Computed values

compound, case, method, remark, initial-state Zn 1s binding-energy shift (relative to its element's mean in the defect-free film) [eV], initial-state Zn 1s binding-energy shift (relative to the same atom without the defect) [eV]
InGaZnO4 (amorphous), "Zn atom (bonded to 4 O; to 5 O without the defect; 2.39 Å from the defect) at an O vacancy (charge +2; the missing O was bonded to 1 In and 3 Zn; nearest metals Zn at 2.2 Å, In at 2.2 Å, Zn at 2.4 Å, Zn at 2.5 Å and Zn at 3.3 Å)", r2SCAN meta-GGA, "not checked against measurements; a learned potential made the glass; without the cell's charged background, about 0.2 eV higher per unit of positive charge; with the core hole its sign may differ", -0.12, 0.42
amorphous In-Ga-Zn oxide (In:Ga:Zn = 2:1:3), "Zn atom (bonded to 4 O; 3.04 Å from the defect) at interstitial H (charge +1; as a hydroxyl; nearest metals In at 2.3 Å, Zn at 2.5 Å, In at 2.6 Å, Zn at 3.0 Å and In at 3.1 Å)", r2SCAN meta-GGA, "not checked against measurements; a learned potential made the glass; without the cell's charged background, about 0.2 eV higher per unit of positive charge; with the core hole its sign may differ", -0.27, 0.11
amorphous In-Zn-O with In:Zn = 1:3, "Zn atom (bonded to 4 O; 3.60 Å from the defect) at an O vacancy holding one H (charge +1; as H on metal; the missing O was bonded to 1 In and 3 Zn; nearest metals Zn at 2.0 Å, Zn at 2.0 Å, In at 2.4 Å, Zn at 2.4 Å and Zn at 3.2 Å)", r2SCAN meta-GGA, "not checked against measurements; a learned potential made the glass; without the cell's charged background, about 0.2 eV higher per unit of positive charge; with the core hole its sign may differ", -0.19, -0.05
amorphous Ga-Zn oxide (Ga:Zn = 1:2), "Zn atom (with a share of the trapped electrons; neighbours O at 1.98, 2.04 and 2.04 Å; nearest metal Zn at 2.49 Å; 1.51 Å from the defect) at an O vacancy (charge 0; the missing O was bonded to 4 Zn; nearest metals Zn at 1.5 Å, Zn at 1.5 Å, Zn at 1.8 Å, Ga at 2.9 Å and Zn at 3.0 Å)", r2SCAN meta-GGA, not checked against measurements; a learned potential made the glass; with the core hole its sign may differ, 0.55, 0.82